First-principles data

| crystal | space group | case | theory | remark | result |
|---|---|---|---|---|---|
| YS | - | slab cut parallel to the (001) plane, thickness of about 11 Å, with substitution of the outermost Y by Gd | DFT (PBEsol) | - | calculated Eg 0.0 eV |
| ordered AlAs₀.₈Sb₀.₂ | R3m | (112̄0)-oriented surface, d_slab = 6.1 Å | revPBE+D3(BJ) | doubtful: the gap is so narrow that the bands may be crossed or inverted | calculated Eg 0.1 eV |
| MnCo | Pm3̄m | (110)-oriented surface, d_slab = 4.0 Å | r2SCAN meta-GGA | doubtful: it includes the strain energy of another functional's geometry | surface energy γ 2.7 J/m^2 |
| SnS₂ | - | Se replacing S in a sheet, on 1 of 24 sublattice sites | DFT (PBE) | - | electron affinity (EA) 5.2 eV |
| ordered PtGe₀.₁₂₅Si₀.₈₇₅ | Pm | As replacing Si (site 2 of 7), doped with 7.14% arsenic | DFT (PBEsol) | - | N(E) within ~0.4 eV of EF 0.263 states/eV per atom |
| tetragonal SrHfO3 | I4/mcm | (100) surface, 5.7 Å film | DFT (PBEsol) | - | ionization potential (IP) 5.4 eV |
| ZnHfSb2 | R3m | (11-20) surface, 9.0 Å film | DFT (PBE) | - | surface energy γ -0.3 J/m^2 |
| GeSiO4 | P21 | (100) surface, 4.3 Å film | DFT-LDA | - | ionization potential (IP) 8.6 eV |